Simulation summary

Fe2Al2Si3 in #1 by DFT-r2SCAN → calculated bandgap energy 0.12 eV
Li2CuAsS4 in #82 by DFT-HSE06 → calculated bandgap energy 2.41 eV
BaYAuTe3 in #63 by an optimally tuned hybrid with spin-orbit coupling → calculated bandgap energy 1.25 eV
TeSe2 in #164, ISPIN = 1 by r2SCAN+rVV10 → calculated bandgap energy 0.15 eV
Rb3UTe4 in #13 by DFT-HSE06 → calculated bandgap energy 1.28 eV
BaWC2 in P1 by r2SCAN+rVV10 → calculated bandgap energy 0.00 eV
CoRhGe in Pnma by DFT-PBEsol → calculated bandgap energy 0.00 eV
BaSr2Ti2VN6 in #11 by DFT-PBEsol → calculated bandgap energy 0.00 eV
Ga5C in #39 by DFT-r2SCAN → calculated bandgap energy 0.00 eV
NiTeO3 in #148 by DFT-HSE06 → calculated bandgap energy 3.71 eV
Na2BaMgI6 in #4 by DFT-HSE06 → calculated bandgap energy 4.37 eV
Na2MgMn2P2H2 in #64 by DFT-r2SCAN → calculated bandgap energy 0.68 eV